First-principles data

low-density a-InGaZnO4 model with ρ = 5.24 g·cm⁻³, Ga atom (bonded to 4 O; 3.67 Å from the defect) at an O vacancy (charge +2; the missing O was bonded to 2 Ga and 1 Zn; nearest metals Zn at 1.7 Å, Ga at 2.6 Å, Ga at 2.8 Å, Ga at 3.6 Å and Ga at 3.7 Å) | r2SCAN meta-GGA (remark: not checked against measurements; a learned potential made the glass; includes a lasting rearrangement of the glass; without the cell's charged background, about 0.2 eV higher per unit of positive charge; with the core hole its sign may differ) | Ga 1s binding energy shift in the initial-state approximation, relative to the Ga mean in the pristine film 0.30 eV | initial-state ΔBE(Ga 1s) vs. the same atom without the defect 0.29 eV